Relaxed structures from a DFT study of the etch step (*N)2Si(OH)2 + H2O(g) → (*N)Si(OH)3 + *NH (H2O breaking the Si-N back bond; once the site has reacted with 1 H2O) on amorphous Si3N4 with 4.3 NH2 and 4.3 NH per nm²

They can include metastable forms, forms that only their symmetry keeps from distorting, and reference structures, such as a clean host or a free molecule. Many lattices were held, and may come from another functional. Learned potentials proposed many of the starting structures, and made any amorphous part.

A slab (31 H, 45 N, 3 O and 31 Si atoms), relaxed in r2SCAN+rVV10 with the first 39 atoms held:
110
Lattice="10.7284 0 0 0.5929 10.8538 0 0 0 25" pbc="T T F"
H 2.188 4.547 6
H 5.754 2.33 6.18
H 10.494 4.261 6.169
H 3.997 7.335 6.398
H 6.981 8.052 6.418
H 3.483 2.948 6.589
H 6.258 10.457 6.727
H 5.228 4.859 6.786
Si 1.007 4.577 6.898
H 1.956 8.568 7.009
H 10.335 1.802 7.179
N 3.734 6.919 7.282
Si 5.192 1.868 7.478
N 3.711 2.662 7.536
N 8.811 6.255 7.483
H 2.967 10.382 7.474
N 5.474 0.144 7.553
H 8.732 0.884 7.606
H 11.187 8.916 7.608
N 0.959 6.191 7.706
Si 7.428 7.49 7.714
N 8.138 0.096 7.828
Si 4.791 5.75 7.882
Si 2.231 7.385 7.867
N 10.335 8.554 8.019
N 1.193 3.546 8.275
Si 10.277 6.88 8.401
N 3.258 10.443 8.433
Si 10.619 2.415 8.501
N 6.178 6.616 8.522
Si 6.697 0.455 8.707
N 6.376 2.136 8.839
Si 2.889 3.427 8.774
Si 9.291 9.658 8.783
Si 8.696 4.95 8.914
N 7.897 8.588 8.904
N 9.094 3.269 8.985
N 3.942 4.813 9.137
N 2.371 7.853 9.543
Si 2.253 0.784 9.636
N 0.538 1.14 9.562
Si 3.501 9.252 9.621
Si 7.463 3.051 9.829
N 9.807 5.977 9.79
N 7.274 4.754 9.867
N 3.049 2.265 10.006
N 5.001 8.619 9.98
Si 6.664 8.915 10.053
Si 6.445 6.206 10.208
N 9.661 10.436 10.301
N 7.118 10.535 10.346
Si 3.928 5.087 10.833
N 3.447 10.545 10.829
Si 10.481 0.307 10.876
Si 1.995 7.062 11.132
N 7.102 7.569 11.083
N 5.033 6.277 11.242
N 2.314 5.324 11.348
Si 10.077 5.792 11.448
N 7.681 2.574 11.469
Si 8.445 10.342 11.522
Si 3.68 2.437 11.599
N 4.662 3.78 11.575
Si 4.721 7.928 11.586
N 1.003 9.828 11.716
N 10.528 4.143 11.802
N 0.41 7.122 11.768
N 10.122 1.411 12.113
N 3.07 8.021 12.142
N 4.794 1.266 12.167
Si 9.313 2.893 12.245
Si 4.537 10.655 12.192
Si 1.431 4.164 12.435
N 9.001 8.889 12.43
H 5.106 3.994 12.467
N 8.783 6.05 12.537
Si 7.96 7.524 12.547
Si 10.696 8.645 12.469
N 5.424 9.228 12.488
Si 6.45 1.811 12.552
N 2.296 2.638 12.657
N 7.362 0.405 12.877
Si 2.239 9.436 12.851
H 10.454 1.121 13.027
H 8.635 5.345 13.254
H 5.854 9.061 13.396
N 3.285 10.698 13.449
H 7.981 10.774 13.76
Si 2.254 1.469 13.95
N 6.152 2.839 13.88
N 9.028 3.293 13.911
N 0.962 8.868 13.918
N 7.061 7.624 14.049
N 1.29 4.721 14.063
H 0.84 5.616 14.211
H 6.431 6.844 14.217
H 6.857 3.44 14.279
H 9.906 3.579 14.345
H 5.327 2.692 14.45
H 8.638 2.546 14.475
H 1.114 8.138 14.604
O 0.771 1.342 14.652
H 2.103 4.637 14.661
H 7.687 7.681 14.846
H 0.551 0.437 14.914
O 3.376 1.967 15.039
H 4.264 10.129 15.024
H 3.721 1.249 15.601
H 5.533 9.726 15.812
O 4.717 10.23 15.888

A slab (31 H, 45 N, 3 O and 31 Si atoms), relaxed in r2SCAN+rVV10 with the first 39 atoms held:
110
Lattice="10.7284 0 0 0.5929 10.8538 0 0 0 25" pbc="T T F"
H 2.188 4.547 6
H 5.754 2.33 6.18
H 10.494 4.261 6.169
H 3.997 7.335 6.398
H 6.981 8.052 6.418
H 3.483 2.948 6.589
H 6.258 10.457 6.727
H 5.228 4.859 6.786
Si 1.007 4.577 6.898
H 1.956 8.568 7.009
H 10.335 1.802 7.179
N 3.734 6.919 7.282
Si 5.192 1.868 7.478
N 3.711 2.662 7.536
N 8.811 6.255 7.483
H 2.967 10.382 7.474
N 5.474 0.144 7.553
H 8.732 0.884 7.606
H 11.187 8.916 7.608
N 0.959 6.191 7.706
Si 7.428 7.49 7.714
N 8.138 0.096 7.828
Si 4.791 5.75 7.882
Si 2.231 7.385 7.867
N 10.335 8.554 8.019
N 1.193 3.546 8.275
Si 10.277 6.88 8.401
N 3.258 10.443 8.433
Si 10.619 2.415 8.501
N 6.178 6.616 8.522
Si 6.697 0.455 8.707
N 6.376 2.136 8.839
Si 2.889 3.427 8.774
Si 9.291 9.658 8.783
Si 8.696 4.95 8.914
N 7.897 8.588 8.904
N 9.094 3.269 8.985
N 3.942 4.813 9.137
N 2.371 7.853 9.543
Si 2.245 0.79 9.64
N 0.531 1.145 9.572
Si 3.493 9.247 9.622
Si 7.462 3.054 9.823
N 9.809 5.973 9.787
N 7.272 4.755 9.859
N 3.049 2.266 10.01
N 4.996 8.626 9.978
Si 6.66 8.916 10.044
Si 6.446 6.204 10.208
N 9.652 10.433 10.297
N 7.109 10.533 10.35
Si 3.923 5.077 10.831
Si 10.452 0.327 10.881
N 3.422 10.541 10.852
Si 1.999 7.037 11.118
N 7.079 7.582 11.095
N 5.034 6.265 11.237
N 2.305 5.309 11.323
Si 10.089 5.779 11.443
N 7.673 2.591 11.459
Si 8.439 10.33 11.526
Si 3.634 2.437 11.635
N 4.639 3.775 11.599
Si 4.742 7.916 11.583
N 1 9.851 11.713
N 10.537 4.13 11.798
N 0.418 7.118 11.755
N 4.801 1.277 12.143
N 10.028 1.388 12.134
N 3.08 8.008 12.118
Si 4.588 10.665 12.136
Si 9.291 2.914 12.24
Si 1.442 4.124 12.444
N 9.022 8.885 12.421
Si 6.448 1.814 12.528
H 5.05 4.022 12.493
N 8.776 6.039 12.505
Si 7.979 7.522 12.543
Si 10.709 8.638 12.46
N 5.39 9.224 12.51
N 2.263 2.576 12.67
Si 2.244 9.416 12.791
N 7.261 0.344 12.863
H 10.556 1.223 12.989
H 8.664 5.348 13.246
H 5.947 9.079 13.351
N 3.322 10.715 13.464
H 7.724 0.19 13.746
N 6.222 2.786 13.912
N 8.975 3.409 13.873
N 1.009 8.834 13.892
N 1.35 4.807 14.03
N 7.093 7.646 14.034
H 6.78 3.608 14.083
H 1.092 5.785 14.069
Si 2.248 1.601 14.27
H 5.3 2.806 14.337
H 9.86 3.651 14.317
H 6.534 6.847 14.311
H 3.744 10.332 14.316
O 0.619 1.855 14.494
H 8.471 2.766 14.473
H 1.179 8.063 14.528
H 2.154 4.633 14.623
H 7.656 7.942 14.822
O 3.471 2.568 14.903
H 0.352 1.566 15.372
O 2.36 0.682 15.8
H 3.659 2.255 15.798
H 2.326 10.809 15.872

A slab (31 H, 45 N, 3 O and 31 Si atoms), relaxed in r2SCAN+rVV10 with the first 39 atoms held:
110
Lattice="10.7284 0 0 0.5929 10.8538 0 0 0 25" pbc="T T F"
H 2.188 4.547 6
H 5.754 2.33 6.18
H 10.494 4.261 6.169
H 3.997 7.335 6.398
H 6.981 8.052 6.418
H 3.483 2.948 6.589
H 6.258 10.457 6.727
H 5.228 4.859 6.786
Si 1.007 4.577 6.898
H 1.956 8.568 7.009
H 10.335 1.802 7.179
N 3.734 6.919 7.282
Si 5.192 1.868 7.478
N 3.711 2.662 7.536
N 8.811 6.255 7.483
H 2.967 10.382 7.474
N 5.474 0.144 7.553
H 8.732 0.884 7.606
H 11.187 8.916 7.608
N 0.959 6.191 7.706
Si 7.428 7.49 7.714
N 8.138 0.096 7.828
Si 4.791 5.75 7.882
Si 2.231 7.385 7.867
N 10.335 8.554 8.019
N 1.193 3.546 8.275
Si 10.277 6.88 8.401
N 3.258 10.443 8.433
Si 10.619 2.415 8.501
N 6.178 6.616 8.522
Si 6.697 0.455 8.707
N 6.376 2.136 8.839
Si 2.889 3.427 8.774
Si 9.291 9.658 8.783
Si 8.696 4.95 8.914
N 7.897 8.588 8.904
N 9.094 3.269 8.985
N 3.942 4.813 9.137
N 2.371 7.853 9.543
N 0.526 1.124 9.568
Si 3.49 9.261 9.631
Si 2.245 0.79 9.654
Si 7.467 3.045 9.831
N 9.798 5.972 9.779
N 7.278 4.746 9.871
N 4.988 8.62 9.973
N 3.006 2.29 10.059
Si 6.657 8.912 10.058
Si 6.454 6.201 10.203
N 9.67 10.418 10.321
N 7.121 10.534 10.341
Si 3.953 5.081 10.816
Si 10.496 0.276 10.907
N 3.403 10.546 10.867
Si 1.97 7.074 11.076
N 7.123 7.554 11.063
N 2.309 5.363 11.229
N 5.047 6.271 11.238
Si 10.026 5.8 11.433
N 7.691 2.547 11.47
Si 8.436 10.314 11.528
N 4.706 3.772 11.552
Si 4.705 7.914 11.573
Si 3.649 2.471 11.675
N 11.113 7.109 11.713
N 10.484 4.142 11.77
N 0.995 9.796 11.78
N 3.055 7.948 12.129
N 4.739 1.253 12.212
N 10.173 1.398 12.152
Si 1.403 4.278 12.243
Si 4.496 10.626 12.231
Si 9.311 2.859 12.252
N 5.454 9.211 12.439
Si 6.425 1.78 12.543
H 5.102 4.034 12.453
N 8.76 6.039 12.546
Si 10.665 8.598 12.483
N 8.977 8.868 12.451
Si 7.927 7.51 12.559
N 2.351 2.932 12.738
N 7.335 0.377 12.867
Si 2.208 9.302 12.902
H 10.696 1.187 12.995
H 8.637 5.329 13.264
H 5.826 9.024 13.37
N 3.313 10.456 13.54
H 8.008 10.789 13.77
N 6.154 2.768 13.905
N 9.021 3.256 13.918
N 1.429 4.955 13.895
N 0.93 8.699 13.928
H 2.028 5.768 14.006
N 7.007 7.583 14.037
H 6.406 6.791 14.235
H 6.767 3.485 14.255
H 8.445 2.577 14.405
H 9.9 3.302 14.437
H 0.552 5.118 14.374
H 3.718 10.119 14.413
H 3.085 1.175 14.523
H 5.328 2.568 14.458
Si 2.455 3.29 14.497
H 1.041 7.931 14.577
H 7.571 7.774 14.857
O 3.376 1.968 15.005
O 3.525 4.43 15.099
O 1.034 2.943 15.326
H 4.247 4.004 15.569
H 1.14 2.141 15.848

A slab (31 H, 45 N, 3 O and 31 Si atoms), relaxed in r2SCAN+rVV10 with the first 39 atoms held:
110
Lattice="10.7284 0 0 0.5929 10.8538 0 0 0 25" pbc="T T F"
H 2.188 4.547 6
H 5.754 2.33 6.18
H 10.494 4.261 6.169
H 3.997 7.335 6.398
H 6.981 8.052 6.418
H 3.483 2.948 6.589
H 6.258 10.457 6.727
H 5.228 4.859 6.786
Si 1.007 4.577 6.898
H 1.956 8.568 7.009
H 10.335 1.802 7.179
N 3.734 6.919 7.282
Si 5.192 1.868 7.478
N 3.711 2.662 7.536
N 8.811 6.255 7.483
H 2.967 10.382 7.474
N 5.474 0.144 7.553
H 8.732 0.884 7.606
H 11.187 8.916 7.608
N 0.959 6.191 7.706
Si 7.428 7.49 7.714
N 8.138 0.096 7.828
Si 4.791 5.75 7.882
Si 2.231 7.385 7.867
N 10.335 8.554 8.019
N 1.193 3.546 8.275
Si 10.277 6.88 8.401
N 3.258 10.443 8.433
Si 10.619 2.415 8.501
N 6.178 6.616 8.522
Si 6.697 0.455 8.707
N 6.376 2.136 8.839
Si 2.889 3.427 8.774
Si 9.291 9.658 8.783
Si 8.696 4.95 8.914
N 7.897 8.588 8.904
N 9.094 3.269 8.985
N 3.942 4.813 9.137
N 2.371 7.853 9.543
Si 2.254 0.782 9.638
N 0.539 1.141 9.56
Si 3.504 9.254 9.619
Si 7.464 3.05 9.828
N 9.805 5.978 9.791
N 7.275 4.753 9.871
N 3.048 2.265 10.007
N 5.003 8.622 9.975
Si 6.666 8.917 10.054
Si 6.443 6.207 10.208
N 9.662 10.441 10.299
N 7.12 10.537 10.345
Si 3.927 5.087 10.828
N 3.448 10.541 10.83
Si 10.488 0.301 10.872
Si 1.994 7.063 11.131
N 7.085 7.573 11.093
N 5.027 6.278 11.231
N 2.316 5.325 11.357
N 7.685 2.566 11.466
Si 10.071 5.795 11.451
Si 8.447 10.344 11.522
Si 3.676 2.436 11.602
N 4.656 3.78 11.569
Si 4.74 7.934 11.582
N 1.006 9.816 11.707
N 10.519 4.142 11.797
N 0.412 7.12 11.767
N 10.145 1.41 12.109
N 4.792 1.269 12.177
Si 9.319 2.886 12.242
N 3.077 8.007 12.16
Si 4.526 10.66 12.208
H 5.172 3.963 12.428
Si 1.42 4.164 12.438
N 8.998 8.886 12.417
Si 6.453 1.808 12.548
N 8.788 6.064 12.549
Si 10.691 8.642 12.464
N 5.42 9.237 12.493
Si 7.94 7.529 12.568
N 2.292 2.642 12.657
N 7.382 0.416 12.887
Si 2.239 9.445 12.856
H 10.368 1.067 13.035
H 8.605 5.349 13.247
H 5.817 9.073 13.418
N 3.267 10.718 13.44
H 3.692 6.656 13.746
H 7.885 10.718 13.729
N 6.143 2.882 13.85
Si 2.219 1.464 13.944
N 9.031 3.261 13.912
N 0.954 8.881 13.916
H 4.422 5.335 14.001
N 7.035 7.64 14.039
N 1.25 4.724 14.061
H 0.722 5.578 14.193
H 6.225 7.037 14.189
H 6.885 3.423 14.27
H 9.902 3.562 14.349
O 4.257 6.2 14.397
H 8.662 2.494 14.466
H 5.365 2.674 14.466
H 1.093 8.168 14.622
O 0.764 1.299 14.699
H 2.073 4.741 14.653
H 0.511 0.37 14.82
H 7.603 7.64 14.877
O 3.308 2.048 15.043
H 3.33 1.561 15.872

A slab (31 H, 45 N, 3 O and 31 Si atoms), relaxed in r2SCAN+rVV10 with the first 39 atoms held:
110
Lattice="10.7284 0 0 0.5929 10.8538 0 0 0 25" pbc="T T F"
H 2.188 4.547 6
H 5.754 2.33 6.18
H 10.494 4.261 6.169
H 3.997 7.335 6.398
H 6.981 8.052 6.418
H 3.483 2.948 6.589
H 6.258 10.457 6.727
H 5.228 4.859 6.786
Si 1.007 4.577 6.898
H 1.956 8.568 7.009
H 10.335 1.802 7.179
N 3.734 6.919 7.282
Si 5.192 1.868 7.478
N 3.711 2.662 7.536
N 8.811 6.255 7.483
H 2.967 10.382 7.474
N 5.474 0.144 7.553
H 8.732 0.884 7.606
H 11.187 8.916 7.608
N 0.959 6.191 7.706
Si 7.428 7.49 7.714
N 8.138 0.096 7.828
Si 4.791 5.75 7.882
Si 2.231 7.385 7.867
N 10.335 8.554 8.019
N 1.193 3.546 8.275
Si 10.277 6.88 8.401
N 3.258 10.443 8.433
Si 10.619 2.415 8.501
N 6.178 6.616 8.522
Si 6.697 0.455 8.707
N 6.376 2.136 8.839
Si 2.889 3.427 8.774
Si 9.291 9.658 8.783
Si 8.696 4.95 8.914
N 7.897 8.588 8.904
N 9.094 3.269 8.985
N 3.942 4.813 9.137
N 2.371 7.853 9.543
Si 2.252 0.782 9.636
N 0.536 1.137 9.558
Si 3.504 9.254 9.622
Si 7.463 3.052 9.827
N 9.809 5.972 9.791
N 7.273 4.754 9.868
N 3.045 2.265 10.005
N 5.004 8.619 9.979
Si 6.667 8.915 10.058
Si 6.447 6.21 10.211
N 9.662 10.432 10.304
N 7.121 10.537 10.348
Si 3.93 5.091 10.824
N 3.45 10.546 10.827
Si 10.488 0.297 10.875
Si 1.994 7.071 11.136
N 7.102 7.569 11.087
N 5.031 6.279 11.251
N 2.323 5.33 11.357
N 7.682 2.575 11.47
N 4.674 3.774 11.542
Si 10.072 5.794 11.451
Si 8.447 10.342 11.528
Si 3.677 2.44 11.596
Si 4.725 7.94 11.588
N 1.004 9.821 11.723
N 10.526 4.147 11.822
N 0.406 7.123 11.764
N 10.133 1.406 12.106
N 4.791 1.271 12.172
Si 9.323 2.885 12.248
N 3.073 8.021 12.155
Si 4.524 10.661 12.206
H 5.159 3.975 12.41
Si 1.434 4.176 12.443
N 8.993 8.889 12.439
Si 6.449 1.809 12.536
N 8.774 6.048 12.535
Si 10.692 8.643 12.476
N 5.425 9.239 12.49
Si 7.944 7.523 12.568
N 2.303 2.654 12.66
N 7.378 0.422 12.89
Si 2.236 9.444 12.875
H 10.438 1.099 13.024
H 8.636 5.366 13.272
H 5.775 9.054 13.429
N 3.271 10.722 13.443
H 4.247 5.805 13.681
H 7.873 10.723 13.73
N 6.143 2.878 13.871
N 9.037 3.231 13.93
N 0.957 8.859 13.925
Si 2.249 1.465 13.952
N 7.035 7.608 14.042
N 1.316 4.77 14.065
H 5.049 4.617 14.234
H 0.716 5.579 14.188
H 6.961 3.298 14.302
H 6.39 6.855 14.27
H 9.902 3.555 14.361
H 8.74 2.418 14.461
H 2.202 4.954 14.529
O 4.544 5.405 14.51
O 0.755 1.389 14.643
H 5.5 2.481 14.553
H 1.108 8.129 14.612
H 7.585 7.827 14.864
H 0.563 0.517 15.014
O 3.36 1.893 15.097
H 3.219 2.78 15.446

A slab (31 H, 45 N, 3 O and 31 Si atoms), relaxed in r2SCAN+rVV10 with the first 39 atoms held:
110
Lattice="10.7284 0 0 0.5929 10.8538 0 0 0 25" pbc="T T F"
H 2.188 4.547 6
H 5.754 2.33 6.18
H 10.494 4.261 6.169
H 3.997 7.335 6.398
H 6.981 8.052 6.418
H 3.483 2.948 6.589
H 6.258 10.457 6.727
H 5.228 4.859 6.786
Si 1.007 4.577 6.898
H 1.956 8.568 7.009
H 10.335 1.802 7.179
N 3.734 6.919 7.282
Si 5.192 1.868 7.478
N 3.711 2.662 7.536
N 8.811 6.255 7.483
H 2.967 10.382 7.474
N 5.474 0.144 7.553
H 8.732 0.884 7.606
H 11.187 8.916 7.608
N 0.959 6.191 7.706
Si 7.428 7.49 7.714
N 8.138 0.096 7.828
Si 4.791 5.75 7.882
Si 2.231 7.385 7.867
N 10.335 8.554 8.019
N 1.193 3.546 8.275
Si 10.277 6.88 8.401
N 3.258 10.443 8.433
Si 10.619 2.415 8.501
N 6.178 6.616 8.522
Si 6.697 0.455 8.707
N 6.376 2.136 8.839
Si 2.889 3.427 8.774
Si 9.291 9.658 8.783
Si 8.696 4.95 8.914
N 7.897 8.588 8.904
N 9.094 3.269 8.985
N 3.942 4.813 9.137
N 2.371 7.853 9.543
Si 2.251 0.784 9.639
N 0.535 1.143 9.569
Si 3.499 9.257 9.623
Si 7.463 3.051 9.827
N 9.812 5.97 9.791
N 7.274 4.754 9.868
N 3.053 2.264 10.003
N 5 8.63 9.975
Si 6.663 8.917 10.05
Si 6.441 6.208 10.207
N 9.663 10.43 10.304
N 7.121 10.535 10.343
Si 3.933 5.091 10.83
N 3.437 10.544 10.832
Si 10.487 0.294 10.882
Si 1.993 7.076 11.13
N 7.086 7.573 11.087
N 5.024 6.287 11.224
N 2.318 5.337 11.347
N 7.69 2.566 11.464
Si 10.074 5.784 11.451
Si 8.444 10.324 11.522
Si 3.691 2.44 11.591
N 4.67 3.787 11.576
Si 4.734 7.939 11.58
N 0.991 9.807 11.725
N 10.537 4.131 11.812
N 0.411 7.107 11.774
N 10.158 1.403 12.126
N 4.788 1.261 12.169
Si 9.324 2.878 12.237
N 3.071 8.027 12.154
Si 4.512 10.659 12.211
Si 1.457 4.177 12.41
N 8.989 8.869 12.431
Si 6.455 1.801 12.541
H 5.073 4.014 12.484
N 8.779 6.042 12.533
Si 10.684 8.625 12.481
N 5.408 9.239 12.501
N 2.301 2.649 12.642
Si 7.932 7.508 12.565
N 7.382 0.406 12.875
Si 2.218 9.449 12.881
H 10.316 1.021 13.05
H 8.606 5.33 13.236
H 5.798 9.062 13.427
N 3.245 10.731 13.449
H 7.91 10.731 13.734
H 3.696 6.966 13.819
Si 2.271 1.485 13.935
N 6.151 2.818 13.875
N 8.987 3.271 13.896
N 0.95 8.841 13.924
N 1.517 4.857 14.028
N 7.001 7.581 14.021
H 1.014 5.734 14.128
H 6.797 3.497 14.242
H 6.24 6.92 14.169
H 8.503 2.549 14.42
H 9.846 3.481 14.391
H 3.337 5.644 14.427
H 5.374 2.587 14.48
O 4.035 6.326 14.469
H 1.099 8.141 14.639
O 0.797 1.589 14.674
H 1.2 4.231 14.763
H 7.539 7.66 14.874
O 3.411 1.885 15.069
H 0.652 0.924 15.355
H 3.331 2.795 15.373

A slab (31 H, 45 N, 3 O and 31 Si atoms), relaxed in r2SCAN+rVV10 with the first 39 atoms held:
110
Lattice="10.7284 0 0 0.5929 10.8538 0 0 0 25" pbc="T T F"
H 2.188 4.547 6
H 5.754 2.33 6.18
H 10.494 4.261 6.169
H 3.997 7.335 6.398
H 6.981 8.052 6.418
H 3.483 2.948 6.589
H 6.258 10.457 6.727
H 5.228 4.859 6.786
Si 1.007 4.577 6.898
H 1.956 8.568 7.009
H 10.335 1.802 7.179
N 3.734 6.919 7.282
Si 5.192 1.868 7.478
N 3.711 2.662 7.536
N 8.811 6.255 7.483
H 2.967 10.382 7.474
N 5.474 0.144 7.553
H 8.732 0.884 7.606
H 11.187 8.916 7.608
N 0.959 6.191 7.706
Si 7.428 7.49 7.714
N 8.138 0.096 7.828
Si 4.791 5.75 7.882
Si 2.231 7.385 7.867
N 10.335 8.554 8.019
N 1.193 3.546 8.275
Si 10.277 6.88 8.401
N 3.258 10.443 8.433
Si 10.619 2.415 8.501
N 6.178 6.616 8.522
Si 6.697 0.455 8.707
N 6.376 2.136 8.839
Si 2.889 3.427 8.774
Si 9.291 9.658 8.783
Si 8.696 4.95 8.914
N 7.897 8.588 8.904
N 9.094 3.269 8.985
N 3.942 4.813 9.137
N 2.371 7.853 9.543
Si 2.254 0.784 9.636
N 0.538 1.14 9.561
Si 3.502 9.252 9.621
Si 7.463 3.051 9.829
N 9.806 5.976 9.791
N 7.274 4.753 9.869
N 3.049 2.266 10.007
N 5.001 8.618 9.978
Si 6.664 8.915 10.054
Si 6.445 6.206 10.208
N 9.662 10.437 10.3
N 7.119 10.535 10.346
Si 3.929 5.087 10.833
N 3.448 10.545 10.828
Si 10.483 0.305 10.875
Si 1.995 7.061 11.131
N 7.102 7.568 11.084
N 5.033 6.277 11.242
N 2.314 5.323 11.349
Si 10.077 5.79 11.448
N 7.682 2.572 11.468
Si 8.446 10.342 11.521
Si 3.681 2.438 11.599
N 4.664 3.781 11.575
Si 4.721 7.927 11.586
N 1.005 9.825 11.714
N 10.527 4.141 11.803
N 0.411 7.12 11.768
N 10.122 1.406 12.113
N 3.07 8.02 12.141
N 4.794 1.266 12.167
Si 9.314 2.889 12.244
Si 4.537 10.655 12.19
Si 1.431 4.164 12.436
N 9.004 8.89 12.428
H 5.108 3.994 12.467
N 8.782 6.049 12.538
Si 7.962 7.526 12.547
Si 10.697 8.643 12.468
N 5.424 9.228 12.485
Si 6.451 1.81 12.552
N 2.299 2.639 12.66
N 7.36 0.403 12.876
Si 2.239 9.434 12.851
H 10.466 1.124 13.025
H 8.643 5.351 13.263
H 5.861 9.06 13.389
N 3.285 10.696 13.448
H 7.992 10.778 13.763
N 6.156 2.842 13.877
N 9.032 3.281 13.911
N 0.962 8.866 13.917
Si 2.261 1.468 13.951
N 1.286 4.722 14.063
N 7.072 7.64 14.053
H 0.827 5.613 14.208
H 6.864 3.44 14.274
H 9.912 3.559 14.346
H 6.468 6.848 14.256
H 8.637 2.534 14.472
H 5.335 2.692 14.452
H 1.115 8.135 14.601
O 0.776 1.351 14.653
H 2.101 4.65 14.659
H 7.701 7.753 14.841
H 0.558 0.452 14.934
O 3.389 1.955 15.039
H 4.301 10.118 14.994
H 3.757 1.232 15.578
H 5.596 9.69 15.723
O 4.796 10.214 15.835

A slab (31 H, 45 N, 3 O and 31 Si atoms), relaxed in r2SCAN+rVV10 with the first 39 atoms held:
110
Lattice="10.7284 0 0 0.5929 10.8538 0 0 0 25" pbc="T T F"
H 2.188 4.547 6
H 5.754 2.33 6.18
H 10.494 4.26 6.169
H 3.997 7.335 6.398
H 6.981 8.052 6.418
H 3.483 2.948 6.589
H 6.258 10.457 6.727
H 5.228 4.858 6.786
Si 1.007 4.578 6.898
H 1.956 8.568 7.009
H 10.335 1.802 7.178
N 3.734 6.919 7.282
Si 5.192 1.868 7.478
N 3.711 2.662 7.536
N 8.811 6.255 7.483
H 2.967 10.382 7.474
N 5.474 0.144 7.553
H 8.732 0.884 7.606
H 11.187 8.916 7.608
N 0.959 6.191 7.706
Si 7.428 7.49 7.714
N 8.138 0.096 7.828
Si 4.791 5.75 7.882
Si 2.231 7.385 7.867
N 10.335 8.554 8.019
N 1.193 3.546 8.276
Si 10.277 6.88 8.401
N 3.258 10.443 8.433
Si 10.619 2.415 8.501
N 6.178 6.616 8.522
Si 6.696 0.455 8.708
N 6.376 2.136 8.84
Si 2.89 3.427 8.774
Si 9.291 9.658 8.783
Si 8.696 4.95 8.914
N 7.897 8.588 8.904
N 9.094 3.269 8.985
N 3.942 4.813 9.137
N 2.371 7.853 9.543
Si 2.256 0.784 9.636
N 0.537 1.15 9.589
Si 3.488 9.259 9.641
Si 7.468 3.047 9.832
N 9.793 5.982 9.784
N 7.272 4.748 9.865
N 3.079 2.246 9.989
N 4.992 8.644 10.016
Si 6.66 8.905 10.048
Si 6.443 6.202 10.209
N 9.662 10.448 10.315
N 7.11 10.529 10.346
Si 3.916 5.095 10.827
Si 10.497 0.292 10.902
N 3.399 10.55 10.86
Si 1.967 7.073 11.102
N 7.1 7.564 11.068
N 5.029 6.272 11.226
N 2.286 5.361 11.276
Si 10.019 5.804 11.441
N 7.691 2.563 11.477
Si 8.426 10.333 11.518
Si 3.651 2.435 11.609
N 4.61 3.792 11.618
Si 4.724 7.913 11.608
N 10.489 4.162 11.786
N 11.106 7.114 11.751
N 0.969 9.799 11.767
N 3.054 7.978 12.131
N 4.753 1.252 12.202
N 10.236 1.432 12.168
Si 4.485 10.636 12.239
Si 9.327 2.895 12.258
Si 1.404 4.284 12.379
N 8.95 8.883 12.432
H 1.501 2.037 12.535
H 5.075 4.01 12.497
N 8.727 6.042 12.53
Si 10.642 8.614 12.483
N 5.431 9.208 12.539
Si 6.433 1.803 12.555
N 2.227 2.765 12.56
Si 7.895 7.516 12.576
N 7.404 0.431 12.881
Si 2.21 9.335 12.881
H 10.156 0.941 13.055
H 8.646 5.353 13.271
H 5.4 9.036 13.541
N 3.278 10.513 13.507
H 7.893 10.73 13.721
N 6.134 2.839 13.88
N 9.046 3.275 13.928
N 0.918 8.764 13.941
N 1.273 4.87 14
N 6.998 7.442 14.046
H 0.913 5.808 14.124
H 2.772 2.367 14.3
H 6.861 3.406 14.288
H 9.901 3.632 14.356
H 8.669 2.539 14.514
H 5.368 2.617 14.506
H 2.067 4.727 14.613
H 7.104 6.602 14.596
H 1.055 7.99 14.581
H 6.917 8.24 14.657
Si 2.662 0.322 15.081
O 3.131 1.883 15.082
H 1.236 10.303 15.298
O 1.155 0.181 15.692
O 4.369 10.341 15.958
H 4.464 10.591 16.88
